First-principles data

In6AsSb5 [Pmm2] by r2SCAN -> bulk modulus B0 45 GPa
CO2 [P42/mnm], at 4 GPa by BEEF-vdW -> bulk modulus B0 27 GPa; vs measured: CO2 (I, Pa-3) at ambient pressure: bulk modulus 6.1 GPa
CrRu2 [C2/m] by PET-OMat-S (machine-learned potential) -> bulk modulus B0 261 GPa
NaScTe2 [R-3m], on the lattice of NaLuTe2 by MACE-MPA-0 (machine-learned potential) -> bulk modulus B0 23 GPa
CuAlTe2 [R3m] by MACE-MPA-0 (machine-learned potential) -> bulk modulus B0 47 GPa
Zn2SeO [P-4m2] by PBEsol+U+D4 -> bulk modulus B0 97 GPa
ordered GaAs0.8Sb0.2 [R-3m] by PET-OMAD-S (machine-learned potential) -> bulk modulus B0 70 GPa
TiNi3 [P21/m] by MACE-MPA-0 (machine-learned potential) -> bulk modulus B0 169 GPa
Al2PoTe2 [Imm2] by optB88-vdW -> bulk modulus B0 32 GPa
SrPb2Te3 [Immm], on the lattice of SrSn2Te3 by PET-OMat-S (machine-learned potential) -> bulk modulus B0 45 GPa
CClN [R3m] by PET-MAD-S 1.6+D3(BJ) (machine-learned potential) -> bulk modulus B0 11 GPa
HfTiPd2Ge4 [P4mm], on the lattice of HfTiNi2Ge4 by MACE-MPA-0 (machine-learned potential) -> bulk modulus B0 188 GPa
W5Rh [P4/mmm], on the lattice of Cr5Rh by r2SCAN -> bulk modulus B0 585 GPa
TlLuTe2 [P63/mmc], on the lattice of CsLuTe2 by PBEsol -> bulk modulus B0 17 GPa
W2Mo4AlGa [P-1], P-1 order by SevenNet-0 (machine-learned potential) -> bulk modulus B0 254 GPa
VMoPt14 [Imm2] by PET-OMat-S (machine-learned potential) -> bulk modulus B0 236 GPa